DFT results

Q: What does PBEsol give for the (10-10) surface of HgBi2 (P-3m1) (15.6 Å film)?
A: The density of states N(E) averaged over approximately E_F ± 0.2 eV is 0.442 states/eV per atom.

Q: What does r2SCAN+rVV10 give for the (100) facet of V5Ir (Cmmm) (4.3 Å film)?
A: The density of states N(E) averaged over approximately E_F ± 0.2 eV is 1.316 states/eV per atom.